Computed values

1. amorphous multicomponent oxide with In, Ga and Zn cations in a mole ratio of 1:1:4, 20 O atoms (those within 4 Å of the defect) at an O vacancy with one H 3.8 Å away (charge -1; as H on metal; the missing O was bonded to 1 In, 1 Ga and 2 Zn; the metals nearest to the vacant site are Zn at 1.6 Å, In at 1.6 Å, Zn at 2.1 Å, Zn at 2.4 Å and Ga at 2.9 Å): r²SCAN (remark: not checked against measurements; a learned potential made the glass; it may ionize in a larger cell; metals trap two of the electrons, and in HSE06 such forms are almost never as stable as charge +1; without the cell's charged background, about 0.2 eV higher per unit of positive charge) mean O 1s ΔBE (initial state, same atoms, defective minus defect-free) -0.03 eV